Computed values

the transition state of the gas-phase insertion RhH(CO)4 + SiH2 → Rh(SiH3)(CO)4, singlet path, step 1 of 2 / ωB97X-D3(BJ) / magnitude of the imaginary frequency 353 cm-1 / total Hirshfeld charge on the first reactant's atoms 0.31 e
transition state of the gas-phase ligand exchange BCl3 + Al(N(CH3)2)3 → BCl2N(CH3)2 + Al(N(CH3)2)2Cl, singlet path, step 2 of 2 / ωB97X-D3(BJ) / magnitude of the imaginary frequency 205 cm-1 / total Hirshfeld charge on the first reactant's atoms -0.12 e
gas-phase oxidative-addition TS for RhCl(PF3)2 + N2H4 → Rh(NH2)2Cl(PF3)2, singlet path / ωB97X-D3(BJ) (remark: spin-contaminated) / magnitude of the imaginary frequency 693 cm-1 / total Hirshfeld charge on the first reactant's atoms -0.02 e / magnitude of the net spin population on the first reactant's atoms 0.41
the transition state of the gas-phase oxidative addition Ru(PhEt) + H2O → RuH(PhEt)(OH), singlet path; PhEt: ethylbenzene / ωB97X-D3(BJ) / magnitude of the imaginary frequency 1154 cm-1 / total Hirshfeld charge on the first reactant's atoms 0.14 e
the transition state of the gas-phase addition MoO2Cl2 + NH3 → Mo(NH2O)(OH)Cl2, triplet path / ωB97X-D3(BJ) / magnitude of the imaginary frequency 1186 cm-1 / Mo-N distance (additional bond between the two reactants) 2.94 Å / Mo-N Mayer bond order (additional bond between the two reactants) 0.15 / total Hirshfeld charge on the first reactant's atoms -0.48 e / net spin population on the first reactant's atoms 1.71
the transition state of the gas-phase ligand exchange Mo(N(CH3)2)4 + BH3 → MoH(N(CH3)2)3 + BH2N(CH3)2, singlet path, step 2 of 2 / ωB97X-D3(BJ) / magnitude of the imaginary frequency 58 cm-1 / total Hirshfeld charge on the first reactant's atoms 0.22 e
the transition state of the gas-phase reaction MoOCl4 + SiF(OSiH3)3 → MoOCl3F + SiCl(OSiH3)3, singlet path; second reactant: a molecular model of a fluoride; surface modeled: silica / ωB97X-D3(BJ) / magnitude of the imaginary frequency 92 cm-1 / total Hirshfeld charge on the first reactant's atoms 0.24 e
saddle point for the gas-phase SiH2Cl2 + SiHCl3 → SiHCl2SiCl3 + H2 silylation reaction, singlet path / ωB97X-D3(BJ) / magnitude of the imaginary frequency 1210 cm-1 / Si-H distance (additional bond between the two reactants) 1.61 Å / Si-H Mayer bond order (additional bond between the two reactants) 0.35 / total Hirshfeld charge on the first reactant's atoms 0.08 e
transition state of the gas-phase protolysis Pt(MeCp)(CH3)3 + HI → Pt(CH3)3I + MeCpH, singlet path; MeCpH: 1-methylcyclopentadiene / ωB97X-D3(BJ) / magnitude of the imaginary frequency 817 cm-1 / total Hirshfeld charge on the first reactant's atoms 0.40 e
transition state for the abstraction channel leading to TaCl4 + CH3Cl in the gas-phase reaction of TaCl5 with CH3, doublet path / ωB97X-D3(BJ) / magnitude of the imaginary frequency 589 cm-1 / Ta-C distance (additional bond between the two reactants) 3.95 Å / Ta-C Mayer bond order (additional bond between the two reactants) 0.17 / total Hirshfeld charge on the first reactant's atoms -0.09 e / net spin population on the first reactant's atoms 0.42
transition state of the gas-phase reaction RuCp2 + SiCl(OSiH3)3 → RuCpCl + Si(OSiH3)3(cyclo[CHCHCHCHCH]), singlet path; second reactant: a molecular model of a chloride; surface modeled: silica / ωB97X-D3(BJ) / magnitude of the imaginary frequency 108 cm-1 / total Hirshfeld charge on the first reactant's atoms 0.53 e
the transition state of the gas-phase reaction C6H5NH2 + SiH(NH2)3 → H2 + Si(NH2)3(NHC6H5), singlet path; second reactant: a molecular model of a hydride on nitride; surface modeled: silicon nitride / ωB97X-D3(BJ) / magnitude of the imaginary frequency 1339 cm-1 / H-Si distance (additional bond between the two reactants) 1.95 Å / H-Si Mayer bond order (additional bond between the two reactants) 0.20 / total Hirshfeld charge on the first reactant's atoms 0.11 e
the transition state of the gas-phase ligand exchange Ir(EtCp)(chd) + AlH3 → IrH(chd) + AlH2(EtCp), singlet path, step 1 of 2; chd: 1,3-cyclohexadiene / ωB97X-D3(BJ) / magnitude of the imaginary frequency 339 cm-1 / Ir-Al distance (additional bond between the two reactants) 3.04 Å / Ir-Al Mayer bond order (additional bond between the two reactants) 0.16 / total Hirshfeld charge on the first reactant's atoms 0.27 e
WF6 + Si(OSiH3)3 → WF5 + SiF(OSiH3)3 transition state (gas phase), doublet path; second reactant: a molecular model of an E′ centre, which is a threefold Si with an unpaired electron; surface modeled: silica / ωB97X-D3(BJ) / magnitude of the imaginary frequency 570 cm-1 / W-Si distance (additional bond between the two reactants) 3.91 Å / W-Si Mayer bond order (additional bond between the two reactants) 0.21 / total Hirshfeld charge on the first reactant's atoms -0.09 e / net spin population on the first reactant's atoms 0.29
transition structure for formation of AlHF2 and SiH3SiH2F via gas-phase ligand exchange of AlF3 with Si2H6, singlet path / ωB97X-D3(BJ) / magnitude of the imaginary frequency 270 cm-1 / Al-Si distance (additional bond between the two reactants) 2.74 Å / Al-Si Mayer bond order (additional bond between the two reactants) 0.18 / total Hirshfeld charge on the first reactant's atoms -0.11 e
transition state of the gas-phase silylation Ir(Me-amd)(CO)2 + SiH4 → Ir(SiH3)(CO)2 + HMe-amd, singlet path, step 1 of 2; HMe-amd: N,N'-dimethylacetamidine, Me-amd: N,N'-dimethylacetamidinate / ωB97X-D3(BJ) / magnitude of the imaginary frequency 195 cm-1 / Ir-H distance (additional bond between the two reactants) 1.95 Å / Ir-H Mayer bond order (additional bond between the two reactants) 0.17 / total Hirshfeld charge on the first reactant's atoms 0.05 e